Calculated properties

[TPSS] Heusler Co2MnGa (space group Fm-3m, cubic), at p = 12 GPa: volume = 10.8 Å³/atom
[optB88-vdW] AuScTe2 (space group P-3m1, trigonal): volume = 26.6 Å³/atom
[PBE] Cr3Pd5Pb2 (space group R-3m, rhombohedral): lattice parameter a = 4.579 Å, c-axis lattice parameter = 56.64 Å
[rev-vdW-DF2] Ge2C3 (space group R3m, rhombohedral), biaxial ε∥ = -2.25%, (0001) plane: volume = 10.7 Å³/atom
[PBE+D3(BJ)] LiVNI (space group P-6m2) (remark: doubtful): mass density = 5.984 g/cm^3, ⟨dNN⟩ = 2.267 Å, lattice parameter a = 3.154 Å, c-axis lattice parameter = 12.80 Å, average distance from the I site to its 3 nearest neighbors = 2.661 Å
[GLLB-SC] ordered Mg0.5Zn0.5S0.5Se0.5 (space group P3m1, trigonal), at p = 1.5 GPa: directionally averaged hole effective mass (harmonic mean) = 0.458 m_0
[PET-OMAD-S+D3(BJ) (machine-learned potential)] Li2SbBiO6 (space group R3) (remark: without LO-TO splitting): highest Γ-point phonon frequency = 611 cm-1
[PBE+U] Cs4CuVF8 (space group I4/mcm, tetragonal): lattice parameter a = 6.221 Å, c-axis lattice parameter = 29.42 Å